First-principles data

crystal; case; method; remark; result
polar orthorhombic (Pca21) Hf0.5Zr0.5O2 with N on 3.12% of the anion sites and compensating vacancies on 1.56% of the O sites; (111) film at -2% biaxial strain, one quasi-random Hf16Zr16O61N2 cell; r²SCAN; not checked against measurements; theoretical band gap Eg (counting any defect levels) 3.76 eV
solid In2(C8H15N2)2(Me)4 (C8H15N2 has SMILES CC(C)(C)N=C1CCC[N-]1); molecular crystal, space group P21/c, 4 formula units per primitive cell, hypothetical packing copied from the Al analogue; rev-vdW-DF2; the real compound may be bridged, and far less volatile; "density ρ 1.578 g/cm^3; lattice parameter along the unique axis 18.308 Å"